[r2SCAN+rVV10] HfRu(110) on Ta2O5(110) (remark: this method failed a lab check: work of separation): work of separation (WoS) = 2.05 J m⁻²
[r2SCAN+rVV10] PbS(100) on InGaO3(11-20): work of separation (WoS) = 1.38 J m⁻², shortest distance across the interface = 2.42 Å, interface dipole = -0.199 eV